DFT results

We ran rev-vdW-DF2 on GeSb₂Se₄ (R3m) and found that its a is 4.022 Å and its unit-cell edge length c is 38.94 Å.
We ran DFT-PBE on the (100) surface of NiCu2 (C2/m) (11.4 Å film) and found that its electronic density of states near the Fermi level (within about 0.2 eV) is 0.942 states/eV per atom.
When K_La (site 1 of 2) in YLa (P3m1) (x_K = 7.14%) is calculated with DFT-PBE, the electronic density of states near the Fermi level (within about 0.4 eV) is 1.558 states/eV per atom.
We ran PBEsol+D3(BJ) on a (0 0 1)-oriented surface of copper (Cu) (t_film = 10.9 Å) and found that its electronic density of states near the Fermi level (within about 0.2 eV) is 0.279 states/eV per atom.